Computed values

According to r²SCAN, RbBaAuO2 (Cmcm) has a shear modulus G of 23 GPa and a tensile modulus of 61 GPa. According to r2SCAN+rVV10, BaHgSe2 (C2/m) has a shear modulus G of 14 GPa and a tensile modulus of 35 GPa.